Calculated properties

DFT (PBE) run on Ce2TaPO8 (space group Cm) finished: mean distance from the Ce site to its first shell of neighbours = 2.474 Å